DFT results

ωB97M-V//ωB97X-D3(BJ) run on the gas-phase dissociation MgBr(OH)⁺ → MgBr⁺ + OH (remark: not checked against measurements) finished: energy change on dissociation at 0 K = 1.81 eV
ωB97M-V//ωB97X-D3(BJ) run on gas-phase dissociation CF3CF=CHF⁺ → CHFCFCF2⁺ + F, parent molecule: (Z)-1,2,3,3,3-pentafluoropropene (remark: not checked against measurements) finished: energy change on dissociation at 0 K = 2.50 eV
ωB97M-V//ωB97X-D3(BJ) run on gas-phase reaction Si₂H₅(NiPr₂)⁻ → SiH₂(NiPr₂)⁻ + SiH₃, parent molecule: (diisopropylamino)disilane (remark: not checked against measurements; the ion is at best metastable) finished: energy change on dissociation at 0 K = 1.35 eV
ωB97M-V//ωB97X-D3(BJ) run on gas-phase dissociation AlCl(NMe3)⁺ → Al(NMe3)⁺ + Cl (remark: not checked against measurements) finished: energy change on dissociation at 0 K = 2.76 eV